Simulation summary

We ran PBE on intermetallic Fe3Co2Ni (#10) (+2% (100) biaxial strain, out-of-plane dimension fixed) and found that its net spin moment is 2.1 μB/atom.

We ran LDA on intermetallic TaNb3Co12 (#25) (remark: doubtful: it includes the strain energy of another functional's geometry) and found that its enthalpy of formation is -0.3 eV per atom.